DFT results

LiSr2Ge3 in Pnnm; r2SCAN; bulk elastic modulus 43 GPa
SrLaCuSe3 in Pnma; r2SCAN; bulk elastic modulus 57 GPa
HgZnTe2 in P-4m2; r2SCAN+rVV10; bulk elastic modulus 48 GPa
SrRh4As3 in P4/mmm; r2SCAN; bulk elastic modulus 108 GPa
PrThN2 in P4/mmm; r2SCAN; bulk elastic modulus 167 GPa
BaSn3O4 in R-3m; r2SCAN; bulk elastic modulus 19 GPa
TcIr in P-6m2; r2SCAN; bulk elastic modulus 362 GPa
CaTl2Bi in P4/mmm; r2SCAN+rVV10; bulk elastic modulus 38 GPa
Y3SnSe2 in C2/c; r2SCAN+rVV10; bulk elastic modulus 72 GPa
PtSnS in Pca2_1; r2SCAN; bulk elastic modulus 126 GPa
Ag2TeS in Cmc21; r2SCAN; bulk elastic modulus 42 GPa
DyAl3C3 in P6_3/mmc; r2SCAN; bulk elastic modulus 169 GPa